First-principles data

Formula	Symmetry	System	Theory	Result
rock-salt silver monochloride	#225	(110) facet, thickness t = 3.8 Å	GGA-PBEsol	average nearest-neighbor distance 2.536 Å; z_max − z_min of the slab's atomic positions 2.267 Å; minimum nearest-neighbour distance 2.536 Å
titanium palladium silicide TiPdSi	#216	(110) facet, thickness t = 4.1 Å	GGA-PBEsol	average nearest-neighbor distance 2.421 Å; z_max − z_min of the slab's atomic positions 2.286 Å; minimum nearest-neighbour distance 2.378 Å
ordered NiSi0.5Ge0.5	#26	(010) facet, thickness t = 11.3 Å	GGA-PBEsol	average nearest-neighbor distance 2.281 Å; z_max − z_min of the slab's atomic positions 9.921 Å; minimum nearest-neighbour distance 2.212 Å
rutile GeO2	P42/mnm	(100) surface, 6.6 Å film	GGA-PBEsol	average nearest-neighbor distance 1.848 Å; z_max − z_min of the slab's atomic positions 6.359 Å; minimum nearest-neighbour distance 1.823 Å
potassium iron arsenide KFe2As2	#139	(101) facet, thickness t = 3.6 Å	GGA-PBE	average nearest-neighbor distance 2.536 Å; z_max − z_min of the slab's atomic positions 2.650 Å; minimum nearest-neighbour distance 2.325 Å
Ag2CuSn intermetallic	#11	(010) facet, thickness t = 4.6 Å	GGA-PBEsol	average nearest-neighbor distance 2.708 Å; z_max − z_min of the slab's atomic positions 2.445 Å; minimum nearest-neighbour distance 2.613 Å
GdN	-	(001) film, about 12 Å thick, with Y for the outermost Gd	DFT-LDA	average nearest-neighbor distance 2.343 Å; separation of the outermost nuclei along the surface normal 9.610 Å; nearest-neighbour separation between a substitutional atom and the host film 2.323 Å
ordered Hf0.75Zr0.25Se2	#164	two-dimensional crystal, number of layers: 1	PBE+D3(BJ)	average nearest-neighbor distance 2.674 Å; separation of the outermost nuclei along the surface normal 3.173 Å; lattice parameter along the a axis 7.474 Å
ordered Nb0.5Ta0.5C	#123	(110) facet, thickness t = 9.0 Å	GGA-PBE	average nearest-neighbor distance 2.142 Å; z_max − z_min of the slab's atomic positions 6.814 Å; minimum nearest-neighbour distance 2.052 Å
titanium chromium nitride TiCrN2	#123	(110) facet, thickness t = 8.3 Å	GGA-PBEsol	average nearest-neighbor distance 2.016 Å; z_max − z_min of the slab's atomic positions 6.318 Å; minimum nearest-neighbour distance 1.940 Å
CdZn2SeTe2	P3m1	(11-20) surface, 8.5 Å film	GGA-PBEsol	average nearest-neighbor distance 2.532 Å; z_max − z_min of the slab's atomic positions 7.432 Å; minimum nearest-neighbour distance 2.382 Å
tetragonal TlInTe2	I4/mcm	(101) surface, 10.9 Å film	r²SCAN	average nearest-neighbor distance 2.911 Å; z_max − z_min of the slab's atomic positions 9.496 Å; minimum nearest-neighbour distance 2.649 Å
indium aluminum arsenide InAl2As3	#119	(100) facet, thickness t = 8.2 Å	GGA-PBEsol	average nearest-neighbor distance 2.477 Å; z_max − z_min of the slab's atomic positions 6.766 Å; minimum nearest-neighbour distance 2.428 Å
CdZnPF	#187	(11-20) facet, thickness t = 8.1 Å	DFT-LDA	average nearest-neighbor distance 2.275 Å; z_max − z_min of the slab's atomic positions 6.714 Å; minimum nearest-neighbour distance 2.220 Å
β-Si3N4	P63/m	(0001) surface, 4.4 Å film	GGA-PBEsol	average nearest-neighbor distance 1.670 Å; z_max − z_min of the slab's atomic positions 3.614 Å; minimum nearest-neighbour distance 1.613 Å
Zr2AlN MAX phase	-	(10-10) facet, thickness t = 11.3 Å	GGA-PBE	average nearest-neighbor distance 2.396 Å; z_max − z_min of the slab's atomic positions 9.795 Å; minimum nearest-neighbour distance 2.196 Å
ruthenium nickel silicide Ru2NiSi6	#71	(100) facet, thickness t = 3.9 Å	GGA-PBE	average nearest-neighbor distance 2.331 Å; z_max − z_min of the slab's atomic positions 2.261 Å; minimum nearest-neighbour distance 2.297 Å
RuNi intermetallic	#166	(10-10) facet, thickness t = 5.3 Å	GGA-PBE	average nearest-neighbor distance 2.502 Å; z_max − z_min of the slab's atomic positions 4.381 Å; minimum nearest-neighbour distance 2.433 Å
B31 nickel monosilicide	-	(100) facet, thickness t = 10.2 Å	GGA-PBEsol	average nearest-neighbor distance 2.263 Å; z_max − z_min of the slab's atomic positions 9.266 Å; minimum nearest-neighbour distance 2.224 Å
Ge	P63/mmc	(10-11) surface, 9.3 Å film	GGA-PBEsol	average nearest-neighbor distance 2.791 Å; z_max − z_min of the slab's atomic positions 7.596 Å; minimum nearest-neighbour distance 2.729 Å
rock-salt yttrium(III) nitride	-	(001) facet, thickness t = 14.7 Å	GGA-PBE	average nearest-neighbor distance 2.380 Å; z_max − z_min of the slab's atomic positions 12.12 Å; minimum nearest-neighbour distance 2.341 Å
PdNiSi2	Pmn21	(100) surface, 5.1 Å film	GGA-PBEsol	average nearest-neighbor distance 2.277 Å; z_max − z_min of the slab's atomic positions 3.399 Å; minimum nearest-neighbour distance 2.221 Å
monteponite (cadmium monoxide)	-	(001) facet, thickness t = 18.8 Å	r²SCAN	average nearest-neighbor distance 2.348 Å; z_max − z_min of the slab's atomic positions 16.47 Å; minimum nearest-neighbour distance 2.337 Å
ordered Hg0.4Zn0.6S0.8Se0.2	#44	(010) facet, thickness t = 4.0 Å	GGA-PBEsol	average nearest-neighbor distance 2.306 Å; z_max − z_min of the slab's atomic positions 2.828 Å; minimum nearest-neighbour distance 2.236 Å
tantalum tetratelluride (TaTe4)	#124	(110) facet, thickness t = 18.4 Å	GGA-PBEsol	average nearest-neighbor distance 2.838 Å; z_max − z_min of the slab's atomic positions 17.69 Å; minimum nearest-neighbour distance 2.792 Å
Cu2Al3 intermetallic	#12	(010) facet, thickness t = 8.7 Å	GGA-PBEsol	average nearest-neighbor distance 2.509 Å; z_max − z_min of the slab's atomic positions 7.883 Å; minimum nearest-neighbour distance 2.489 Å
NiFe intermetallic	#166	(10-10) facet, thickness t = 3.6 Å	GGA-PBE	average nearest-neighbor distance 2.414 Å; z_max − z_min of the slab's atomic positions 2.719 Å; minimum nearest-neighbour distance 2.398 Å
ordered In0.25Al0.75	#47	(110) facet, thickness t = 9.6 Å	GGA-PBE	average nearest-neighbor distance 2.863 Å; z_max − z_min of the slab's atomic positions 7.841 Å; minimum nearest-neighbour distance 2.736 Å
LiPdGa2 intermetallic	#225	(110) facet, thickness t = 6.6 Å	GGA-PBE	average nearest-neighbor distance 2.652 Å; z_max − z_min of the slab's atomic positions 5.198 Å; minimum nearest-neighbour distance 2.604 Å
Ba2InBi intermetallic	#38	(010) facet, thickness t = 5.3 Å	GGA-PBE	average nearest-neighbor distance 3.296 Å; z_max − z_min of the slab's atomic positions 3.307 Å; minimum nearest-neighbour distance 3.100 Å
ordered Cd0.5Zn0.5Se	#26	(010) facet, thickness t = 7.2 Å	r²SCAN	average nearest-neighbor distance 2.496 Å; z_max − z_min of the slab's atomic positions 5.184 Å; minimum nearest-neighbour distance 2.458 Å
AgGaSeTe	Cc	(010) surface, 8.6 Å film	GGA-PBEsol	average nearest-neighbor distance 2.519 Å; z_max − z_min of the slab's atomic positions 7.572 Å; minimum nearest-neighbour distance 2.427 Å